{"formula": "a-InGaZnO4 (low density, 4.75 g/cc)", "case": "Ga atom (bonded to 4 O; 3.68 Å from the defect) at an O vacancy (charge +2; the missing O was bonded to 3 In; nearest metals In at 2.2 Å, In at 2.3 Å, In at 2.6 Å, Ga at 3.3 Å and Zn at 3.7 Å)", "xc": "r²SCAN", "remark": "not checked against measurements; a learned potential made the glass; includes a lasting rearrangement of the glass; without the cell's charged background, about 0.2 eV higher per unit of positive charge; with the core hole its sign may differ", "Ga 1s XPS binding energy shift (initial-state approximation) referenced to the mean of all Ga sites in the defect-free film [eV]": 0.00, "defect-induced initial-state shift in the Ga 1s binding energy of the same atom [eV]": -0.13}